Calculated properties

Within HSE, Ca3O7V2 (Cm, #8) is found to have a computed minimum direct band gap of 2.08 eV. AlBeH5 (P2_1, #4) was studied in HSE, where its computed minimum direct band gap equals 4.78 eV and its computed band gap in the presence of spin-orbit coupling equals 4.78 eV.